DFT results

## a-InGaZnO4 (cooling rate 270 K/ps), O atom (of a hydroxyl; neighbours Zn at 2.15 Å (which has 3 O), In at 2.18 Å (6 O), In at 2.37 Å (5 O); H at 0.977 Å; 0.98 Å from the defect) at interstitial H (charge -1; as a hydroxyl; nearest metals Ga at 2.4 Å, In at 2.5 Å, Zn at 2.5 Å, In at 2.8 Å and In at 2.8 Å)
LAK on r2SCAN geometries results
remark: such values missed their lab check; a learned potential made the glass; metals trap two of the electrons, and in HSE06 such forms are almost never as stable as charge +1; includes a lasting rearrangement of the glass; the sign means little, as η is near 1
electric quadrupole coupling constant C_Q of the O-17 nucleus: -4.61 MHz
electric-field-gradient (EFG) asymmetry η: 0.92